La5Sb3 (P63/mcm, hexagonal), Pb at the Sb position, site fraction 1/12 by PET-OMAD-S (machine-learned potential) => substitution energy 1.11 eV
Cu2AlGaO4 (P-3m1, trigonal), Zn at the Cu position, site fraction 1/8 by PBE+D3 (remark: doubtful: it includes the strain energy of another functional's geometry) => substitution energy 0.31 eV
Zn2GaAl3O8 (R-3m, rhombohedral), N at the O position (next to 2 Al, 1 Ga and 1 Zn), site fraction 1/16 by SevenNet-0 (machine-learned potential) => substitution energy 5.03 eV
KPt2Se3 (R-3m, rhombohedral), Ir at the Pt position (6-fold site), site fraction 1/8 by GGA-PBE (remark: doubtful) => substitution energy 0.94 eV
TiSiC2 (P3m1, trigonal), In at the Ti position (site 3 of 3), site fraction 1/9 by MACE-MPA-0 (machine-learned potential) => substitution energy 2.87 eV
gamma-Si3N4 (Fd-3m), Al substituting for Si (4-fold site), 1 in 12 by PBE+D3(BJ) (remark: doubtful: it includes the strain energy of another functional's geometry) => substitution energy 1.49 eV
GeSc2Te4 (I-4m2, tetragonal), In at the Ge position, site fraction 1/5 by SevenNet-0 (machine-learned potential) => substitution energy -0.46 eV
SrAg2Si2 (I4/mmm, tetragonal), Sn at the Si position, site fraction 1/10 by GGA-PBE => substitution energy 0.05 eV
trigonal BaSi2 (P-3m1, trigonal), K at the Ba position, site fraction 1/9 by PET-MAD-S 1.6 (machine-learned potential) => substitution energy 1.09 eV
Ga2AlN3 (Immm, orthorhombic), Zr at the Ga position, site fraction 1/10 by GGA-PBEsol => substitution energy -1.74 eV
TaNb3N4 (Cm, monoclinic), P at the N position (next to 6 Nb), site fraction 1/12 by r²SCAN => substitution energy 2.83 eV
β-La, Y on a lattice site, site fraction 1/27 by WC (remark: doubtful: it includes the strain energy of another functional's geometry) => substitution energy 0.32 eV
Nb3CN2 (P-6m2, hexagonal), P at the C position, site fraction 1/4 by GGA-PBE (remark: doubtful: it includes the strain energy of another functional's geometry) => substitution energy 0.48 eV
1T-VS2 (P-3m1), Te substituting for S, 1 in 18 by PBE+D3(BJ) => substitution energy 1.02 eV
Ge2As2Te5 (P-3m1, trigonal), P at the Ge position, site fraction 1/8 by PW91 (remark: doubtful: it includes the strain energy of another functional's geometry) => substitution energy 1.13 eV
rutile SnO2 (P42/mnm, tetragonal), Cl at the O position, site fraction 1/32 by optB86b-vdW (remark: doubtful: it includes the strain energy of another functional's geometry) => substitution energy 3.14 eV
GeSi7 (R3, rhombohedral), Sb at the Ge position, site fraction 1/4 by revPBE (remark: doubtful: it includes the strain energy of another functional's geometry) => substitution energy 0.56 eV
Si5GeN8 (Cc), O substituting for N (site 8 of 8), 1 in 16 by r²SCAN => substitution energy 1.45 eV
GeSi2N4 (Pm), Al substituting for Si (site 1 of 4), 1 in 12 by PET-OMat-S (machine-learned potential) => substitution energy 0.44 eV
SnSi2 (P-3m1), P substituting for Si (next to 1 Si and 3 Sn), 1 in 16 by GGA-PBE (remark: doubtful) => substitution energy -0.09 eV
SrPbNb2O6 (P4/mmm, tetragonal), Bi at the Pb position, site fraction 1/4 by RPBE (remark: doubtful: it includes the strain energy of another functional's geometry) => substitution energy 2.12 eV
zinc-blende GaAs (F-43m, cubic), Sb at the As position, site fraction 1/16 by DFT-LDA (remark: doubtful: it includes the strain energy of another functional's geometry) => substitution energy 0.58 eV
KBi2 (I41/amd), Zr substituting for K, under +3.6% of biaxial strain in the (001) plane, 1 in 8 by PET-OMat-S (machine-learned potential) => substitution energy 2.51 eV
argutite (GeO2), N at the O position, site fraction 1/16 by SevenNet-l3i5 (machine-learned potential) => substitution energy 4.68 eV
Ga4AsN3 (P-43m, cubic), Ge at the Ga position, site fraction 1/16 by GGA-PBEsol => substitution energy 0.46 eV
HfZr (P-6m2, hexagonal), Y at the Zr position, -3% (0001) epitaxial strain, dopant fraction 1/18 by DFT-LDA (remark: doubtful: it includes the strain energy of another functional's geometry) => substitution energy 0.41 eV
PtSeTe (P-3m1), Nb substituting for Pt (next to 6 Te), 1 in 8 by DFT-LDA (remark: doubtful: it includes the strain energy of another functional's geometry) => substitution energy 1.33 eV
Ir2P (Fm-3m, cubic), Te at the P position, site fraction 1/8 by optB88-vdW (remark: doubtful: it includes the strain energy of another functional's geometry) => substitution energy 3.85 eV
HfSnGe2O8 (I-4, tetragonal), Ga at the Ge position (site 1 of 2), site fraction 1/8 by r²SCAN (remark: doubtful: it includes the strain energy of another functional's geometry) => substitution energy 1.57 eV
Al2PAs (Cm, monoclinic), Ga at the Al position (next to 1 As and 3 P), -3.6% (11-20) biaxial strain ({110} of the parent cubic lattice), 1 out of 18 replaced by GGA-PBE (remark: doubtful: it includes the strain energy of another functional's geometry) => substitution energy 0.46 eV
LuSc2F9 (Cmmm, orthorhombic), Bi at the Sc position, site fraction 1/4 by GGA-PBE => substitution energy 7.12 eV
MgCd2ZnTe4 (Amm2, orthorhombic), Bi at the Te position (next to 2 Cd, 1 Mg and 1 Zn), site fraction 1/16 by r²SCAN => substitution energy 2.31 eV